* Pd3 Pt1 Sr2 (R$\bar{3}$m, no. 166), Pt-site Ni, substitution level 1/4: BEEF-vdW (remark: doubtful: it includes the strain energy of another functional's geometry) energy of substitution 1.24 eV
* Al2 Ga1 In1 P4 (Pmm2, no. 25), Ga-site Ru, substitution level 1/4: r²SCAN net spin magnetization integrated over the cell 1 μB, maximum local spin moment 0.432 μB
* BaAg3In, (100) film, about 8 Å thick, with Zn for the outermost Ag: HSE E$_{vac}$ − E$_{F}$ 3.35 eV
* Au1 La2 Si2 Zn1 (P$\bar{6}$m2, no. 187), neutral vacancy on the Au sublattice, 24-atom simulation cell, with respect to the elemental phases: HSE (remark: doubtful: it includes the strain energy of another functional's geometry) E$_{f}$ 2.18 eV
* Ni3Ge2 (R-3m), (0001) surface, 12.2 Å film: r²SCAN surface energy σ 1.43 J/m2
* Ga2 S2 Se3 (Cm, no. 8): PET-MAD-S 1.6 (machine-learned potential) enthalpy of formation -0.49 eV per atom
* Bi2 O1 S2 (P4/nmm, no. 129), Bi-site Sb (4-fold site), doped with 12.5% antimony: HSE06+D3 lattice parameter a 3.911 Å, lattice constant c 13.96 Å, average distance from the impurity site to the 4 nearest atoms 2.193 Å, volumetric strain based on volume per atom -0.887 %
* In2 N7 Sc2 Y3 (R3m, no. 160), Y-site Ti (site 1 of 3), substitution level 1/9: r²SCAN lattice parameter a 3.332 Å, lattice constant c 56.23 Å, average distance from the impurity site to the 6 nearest atoms 2.216 Å, volumetric strain based on volume per atom -1.823 %